DFT results

- α-cristobalite SiO2(101) with 4.9 F per nm², C atom (bonded to 3 H and N; C-N 1.48 Å) of intact adsorbed Hf(NEtMe)4, coverage 0.61 per nm²: PBEsol ΔSCF on r2SCAN+rVV10 geometries (remark: its lab check passed, but had no case like this) core-level C 1s binding energy (from the vacuum level of the adsorbate-free surface, calibrated to one measured line) 291.50 eV
- (1-102) face of alpha-phase Al2O3, hydroxylated to 4.1 terminally bound and 4.1 bridge-bonded OH per nm², C atom (bonded to H and 2 C; 3.2 Å above the adsorbate-free surface's top heavy atom) of intact adsorbed pyridine, at a coverage of 0.82/nm²: HSE06 ΔSCF on r2SCAN+rVV10 geometries core-level C 1s binding energy (from the vacuum level of the adsorbate-free surface, calibrated to one measured line) 290.72 eV
- fluorinated (-111) face of monoclinic-phase HfO2 carrying 18.3 fluorine atoms per square nanometer, C atom (bonded to 3 H and C; C-C 1.54 Å; one of 2 alike) of intact adsorbed AlEt3, at a coverage of 0.76/nm²: HSE06 ΔSCF on r2SCAN+rVV10 geometries (remark: its lab check passed, but had no case like this; the surface is metastable, as it has a lower form; partly dissociated, with a bond stretched by over 18%; a bond of the surface opens) core-level C 1s binding energy (from the vacuum level of the adsorbate-free surface, calibrated to one measured line) 290.35 eV